With HSE06, we obtain for an In-for-Cd substitution (In_{Cd}) (next to 1 S, 1 Se and 2 Te) in ordered CdS0.25Se0.5Te0.25 (Pma2) (1 in 16) a ΔE_sub of 1.1 eV.
Calculations on AlB2AsPSb (Cm) with r²SCAN yield a formation energy of 0.0 eV/atom.
Calculations on a Pt-for-Au substitution (Pt_{Au}) in NiAu2 (I4/mmm) (1 in 18) with N12 yield a N(E) within ~0.4 eV of E_F of 1.282 states/eV per atom and a max. atomic spin moment m_s of 0.002 Bohr magnetons.
With PET-OMat-S (machine-learned potential), we obtain for ordered ScAs0.5Sb0.5(11-20) (R-3m) (5.9 Å film) a γ_surf of 1.2 J m-2.
With PBEsol, we obtain for Cs4HgP2 (R-3m) a directionally averaged hole effective mass (harmonic mean) of 1.055 m0, a polycrystalline shear modulus in the Voigt-Reuss-Hill approximation of 6.46 GPa, a polycrystalline Young's modulus (Hill) of 16.85 GPa, an elastic stiffness c11 of 24.21 GPa and an elastic stiffness c12 of 10.07 GPa.
With MACE-MPA-0 (machine-learned potential), we obtain for HfNbNiSi2 (C2/m) (remark: without LO-TO splitting) a top zone-centre optical mode of 448 1/cm.
With r²SCAN, we obtain for Ir3Ni(1 0 0) (I4/mmm) (5.6 Å film) a mean nearest-neighbor separation of 2.578 Å, a film thickness t from the outermost nuclear positions of 3.614 Å and a minimum nearest-neighbour distance of 2.567 Å.
Calculations on RbPt2Se2S (C2/m) with PBEsol yield a conduction-band effective mass of 0.38 m0.
Calculations on lacunar spinel V4GaSe8(0 0 1) (F-43m) (15.1 Å film) with r²SCAN yield a work function φ of 5.0 eV.
Calculations on NiSe2O5 (C2/c) with r²SCAN yield a max. atomic spin moment m_s of 1.702 Bohr magnetons.
Calculations on MgRhIn2 (Cmcm) with BEEF-vdW yield a N(E) within ~0.4 eV of E_F of 0.382 states/eV per atom.
Calculations on a (10-10) thin film of Pd2AuCuSn4 (about 11 Å thick, with In for the outermost Sn) with HSE06 (remark: doubtful) yield a N(E) within ~0.2 eV of E_F of 0.316 states/eV per atom.
Calculations on an As-for-N substitution (As_{N}) in La2PtN2 (I4/mmm) (1 in 10) with r²SCAN yield a ΔE_sub of 1.6 eV.
Calculations on Co7Ge4 (P-6m2) with PBEsol yield a lattice parameter a of 3.920 Å and a lattice constant c of 9.748 Å.
Calculations on YScInAl(1 1 0) (F-43m) (10.0 Å film) with r2SCAN+SOC yield a N(E) within ~0.2 eV of E_F of 0.597 states/eV per atom.
With rMS-RPBEl, we obtain for NpPt (Cmcm) a total magnetic moment per atom of 2.0 μB/atom.